Simulation summary

tetragonal strontium aluminum telluride SrAl₂Te₄ (P4/nbm, tetragonal), -3% biaxial strain in the (110) plane, other dimensions held by PET-OMAD-S (machine-learned potential) -> ΔE vs. the undeformed cell 13.74 meV/atom, mean biaxial stress (tension positive) -2.484 GPa
α-SrSiO₃ (C2/c, monoclinic), +1.2% biaxial strain in the (001) plane by rigid-ion Morse (force field) -> ΔE vs. the undeformed cell 0.783 meV/atom, mean biaxial stress (tension positive) 0.665 GPa
cubic ordered MgTe₀.₂₅Se₀.₇₅ (Pm-3m, cubic), +2% biaxial strain in the (111) plane by mBEEF -> ΔE vs. the undeformed cell 6.981 meV/atom, mean biaxial stress (tension positive) 2.558 GPa
SiGe (P-3m1), -1.5% biaxial strain in the (0001) plane by Tersoff (force field) -> ΔE vs. the undeformed cell 6.124 meV/atom, mean biaxial stress (tension positive) -3.135 GPa